DFT results

HSE06 run on Si, Au–C defect pair (Au_Si–Cᵢ) (remark: Au_Si–C_i(-1) can rearrange into a lower defect; Au_Si–C_i can rearrange into a lower defect) finished: E_bind (isolated defects minus complex) for Fermi energy at mid-gap = 1.48 eV
r2SCAN run on (100)-oriented SmPdGa surface (space group Pnma), terminated by Sm over Ga finished: vacuum work function = 2.7 eV
r2SCAN run on eta-AuSn₄ (space group Ccce), Rh in dilute solid solution (remark: it replaces Au) finished: dissolution energy at saturation = -0.34 eV, change in volume on solute incorporation = -10.9 Å³ per solute atom
r²SCAN+U+rVV10 run on NaMnCl₅ (space group C2/c) finished: calculated electronic band gap = 0.0 eV